First-principles data

- LaYO2Te (#107): r2SCAN rms displacement along one axis at 298 K (La) 0.076 Å, rms displacement along one axis at 298 K (Y) 0.079 Å, rms displacement along one axis at 298 K (O) 0.084 Å, rms displacement along one axis at 298 K (Te) 0.106 Å
- In4P6N12S (#8): HSE06+SOC undoped Seebeck coefficient (900 K) -89 μV/K
- cesium tetraphenylborate (#121): r2SCAN powder d 0.53 pm/V, largest d with pump and harmonic polarised alike 0.73 pm/V, Miller ratio 0.111 pm/V
- spinel manganese ferrite (#227), XPS Mn 2p3/2 signal: r2SCAN+U binding energy from the valence band top 641.93 eV
- terbium tin sulfide Tb2SnS5 (#55): HSE06 undoped Seebeck coefficient with scattering by density of states (600 K) -775 μV/K, undoped Seebeck coefficient with scattering by density of states (900 K) -518 μV/K
- magnesium vanadium oxide MgV3O6 (#1): r2SCAN+U energy of formation -2.5 eV/atom
- strontium bismuth vanadium oxide Sr2BiV3O11 (#2), p-type carriers: HSE06+SOC (remark: The holes are so heavy that they may hop rather than move in bands, which the calculation assumes) Seebeck coefficient at 300 K (doping 1e+18 per cm³) 685 μV/K, Seebeck coefficient at 300 K (doping 1e+19 per cm³) 486 μV/K, Seebeck coefficient at 300 K (doping 1e+20 per cm³) 288 μV/K, Seebeck coefficient at 300 K (doping 1e+21 per cm³) 88 μV/K
- indium monotelluride (#160): r2SCAN+rVV10 and r2SCAN largest shear thickness coupling k2 0.2 %, largest clamped film e31f 0.03 C/m², largest harvesting figure 0.01 GPa
- MnTi2GeO6 (#146): HSE06 electronic permittivity 5.88, refractive index 2.42, birefringence 0.186, reflectance below the gap 0.173, electronic polarisability 17.3 Å³ per formula unit
- Bi2TeO6 (#14), T = 300 K: r2SCAN lattice thermal conductivity (a) 4.9 W/(m K), lattice thermal conductivity (b) 1.7 W/(m K), lattice thermal conductivity (c) 2.6 W/(m K)
- LaInTe2 (Amm2), holes: r2SCAN+SOC (remark: The undoped crystal's own electrons and holes change the coefficient by 10 μV/K or more up to 10¹⁹ per cm³ at 600 K and up to 10²⁰ at 900 K, and the second set's often at heavier doping and lower temperature too. Those values, of which some even have their sign reversed, hang on the gap, and on giving electrons and holes the same relaxation time. r2SCAN usually makes a gap too narrow. HSE06 gives these bands a gap of 0.41 eV) Seebeck coefficient at 600 K (doping 1e+18 per cm³) -32 μV/K, Seebeck coefficient at 600 K (doping 1e+19 per cm³) 248 μV/K, Seebeck coefficient at 600 K (doping 1e+20 per cm³) 138 μV/K, Seebeck coefficient at 600 K (doping 1e+21 per cm³) 63 μV/K
- M'-type lutetium tantalate, electron carriers: r2SCAN+SOC Seebeck coefficient at 600 K (doping 1e+18 per cm³) -750 μV/K, Seebeck coefficient at 600 K (doping 1e+19 per cm³) -552 μV/K, Seebeck coefficient at 600 K (doping 1e+20 per cm³) -355 μV/K, Seebeck coefficient at 600 K (doping 1e+21 per cm³) -168 μV/K